[rVV10] trigonal InScAl2N4 (P3m1), (10-10)-plane biaxial strain: +1%: V/N = 13.2 Å^3/atom